CdIn₂S₂Se₂ in C2, Va_In⁰ center (site 1 of 2), relative to the pure elements, supercell of 35 atoms / r²SCAN+D3(BJ) (remark: doubtful: it includes the strain energy of another functional's geometry) / formation energy: 5.62 eV
NbSe₂ in P6₃/mmc / r²SCAN+SOC / electronic density of states near the Fermi level (within about 0.4 eV): 0.601 states/eV per atom
MnCu₂Ga (110) surface in Fm3̄m, film thickness 8.3 Å / PBEsol+DMFT / maximum long-time d-shell magnetic moment in the paramagnetic phase: 3.832 Bohr magnetons / largest instantaneous d-shell magnetic moment: 3.915 Bohr magnetons
Ti4GeN3 in P63/mmc, C substituting for N (site 1 of 2), 16.7% C / MGGAC / electronic density of states near the Fermi level (within about 0.4 eV): 0.405 states/eV per atom
Cs₂LiYI₆ in Fm3̄m, Va_Cs⁰ center, 40-atom supercell / r²SCAN / maximum local spin moment: 0.036 Bohr magnetons
huntite-type ErAl₃B₄O₁₂, Va_B⁰ center (site 2 of 2), 40-atom supercell / TASK / net magnetic moment of the simulation cell (spin only): 9 Bohr magnetons / maximum local spin moment: 2.918 Bohr magnetons
Cd₂GeAs₄ in Pnma, Pd_Cd center, 1/8 substitution / SevenNet-l3i5 (machine-learned potential) / substitution energy E_sub: 0.11 eV
Ti2Mo in I4/mmm, Zr substituting for Ti, 1 in 18 / GGA-PBEsol / substitution energy E_sub: 0.20 eV